DFT results

TaSbO₅ (Cc); DFT-r2SCAN; crystallographic density Dx: 7.71 g/cc; energy above the convex hull of competing phases: -17 meV/atom; cohesive energy (E_coh): 5.76 eV/atom
NiPt₇ (Fm-3m), (331) facet; DFT-r2SCAN; surface energy per unit area: 1.97 J m-2
LiAgMgZn₃Al₂O₈ (P1); DFT-r2SCAN; heat of formation: -2.22 eV/atom
chalcopyrite copper aluminum disulfide; r2SCAN+rVV10; crystallographic density Dx: 3.54 g/cc; energy above the convex hull of competing phases: -54 meV/atom; cohesive energy (E_coh): 4.47 eV/atom [expt.: density 3.47 g/cm³ (chalcopyrite)]
CaV17B36 (P6/mmm), (0001) surface; DFT-r2SCAN; surface energy per unit area: 2.19 J m-2
La₄Ni₂O₉ (P4₂/nnm); DFT-r2SCAN; crystallographic density Dx: 7.14 g/cc; energy above the convex hull of competing phases: 91 meV/atom; cohesive energy (E_coh): 6.17 eV/atom
bismuth triiodide (BiI₃) (Cmcm); r2SCAN+rVV10; crystallographic density Dx: 6.13 g/cc; energy above the convex hull of competing phases: 72 meV/atom; cohesive energy (E_coh): 2.17 eV/atom [expt.: BiI3 (R-3): cohesive energy 1.62 eV per atom (heats of formation); BiI3 (hexagonal, R-3): density 5.78 g/cm³ (298 K)]
tungsten hexaazide (W(N₃)₆) (P-3), (01-12) facet; r2SCAN+rVV10 (remark: perhaps lowered by a distortion); surface energy per unit area: 0.13 J m-2
lanthanum hafnate (La₂Hf₂O₇) (P2₁); DFT-r2SCAN; total magnetic moment per atom: 0.00 μB per atom
Pt₇RhO₁₅F (P3₁), (01-11) facet; DFT-r2SCAN (remark: may be polar); surface energy per unit area: 1.76 J m-2
Pb2Ti3O8 (C2/m); DFT-r2SCAN; crystallographic density Dx: 6.31 g/cc; energy above the convex hull of competing phases: 26 meV/atom; cohesive energy (E_coh): 5.96 eV/atom
Y5TaWO12 (P-1), neutral W vacancy, W-rich; DFT-r2SCAN; energy of formation: 0.77 eV
NaTaSiO₅ (C2/c); DFT-HSE06; calculated minimum direct band gap: 5.52 eV
Lu₇ScHf₆N₁₄ (R-3); DFT-r2SCAN; total magnetic moment per atom: 0.00 μB per atom
K₇BaSbTe₃ (Immm); r2SCAN+rVV10; total magnetic moment per atom: 0.00 μB per atom
LiInI₂ (I-42d), (112) facet; r2SCAN+rVV10 (remark: perhaps lowered by a distortion); surface energy per unit area: 0.19 J m-2